Task: estimate the r2SCAN meta-GGA result for LaPdScSe3 (P21/m).
Answer: elastic constant (C44) 30.1 GPa, elastic constant (C55) 23.6 GPa, elastic constant (C66) 49.8 GPa, elastic constant (C15) -9.7 GPa, elastic constant (C25) -2.2 GPa and elastic constant (C35) 2.4 GPa

Task: estimate the r²SCAN+rVV10 result for Ba4SnS5 (I4).
Answer: elastic constant (C11) 90.0 GPa, elastic constant (C12) 23.0 GPa, elastic constant (C13) 16.7 GPa, elastic constant (C33) 99.5 GPa, elastic constant (C44) 11.2 GPa and elastic constant (C66) 21.8 GPa

Q: What does r2SCAN meta-GGA give for Hf₃Zr₂In (Cmmm, #65)?
A: The elastic constant (C11) is 138 GPa, the elastic constant (C12) is 88.3 GPa, the elastic constant (C13) is 79.8 GPa, the elastic constant (C22) is 140 GPa, the elastic constant (C23) is 88.0 GPa and the elastic constant (C33) is 131 GPa.

Task: estimate the r²SCAN+rVV10 result for C₁₀H₁₀Br₂N₂O₃ (P-1, #2).
Answer: elastic constant (C45) 2.2 GPa, elastic constant (C46) -1.7 GPa and elastic constant (C56) 0.4 GPa

Q: What does r²SCAN+rVV10 give for La₂GaTe (Cmcm, #63)?
A: The elastic constant (C11) is 94.4 GPa, the elastic constant (C12) is 33.6 GPa, the elastic constant (C13) is 44.6 GPa, the elastic constant (C22) is 111 GPa, the elastic constant (C23) is 28.8 GPa and the elastic constant (C33) is 91.9 GPa.

Task: estimate the r2SCAN meta-GGA result for monoclinic silicon pyrophosphate.
Answer: elastic constant (C44) 97.0 GPa, elastic constant (C55) 75.3 GPa, elastic constant (C66) 84.5 GPa, elastic constant (C15) -0.1 GPa, elastic constant (C25) 13.5 GPa and elastic constant (C35) -18.0 GPa

Task: estimate the r²SCAN+U result for cobalt fluoride (Pnma, #62).
Answer: elastic constant (C11) 67.2 GPa, elastic constant (C12) 29.0 GPa, elastic constant (C13) 15.3 GPa, elastic constant (C22) 148 GPa, elastic constant (C23) 26.7 GPa and elastic constant (C33) 28.3 GPa

Task: estimate the r²SCAN+rVV10 result for BaGa₂Se₄ (Cccm, #66).
Answer: elastic constant (C11) 84.0 GPa, elastic constant (C12) 18.4 GPa, elastic constant (C13) 17.1 GPa, elastic constant (C22) 51.1 GPa, elastic constant (C23) 19.7 GPa and elastic constant (C33) 50.3 GPa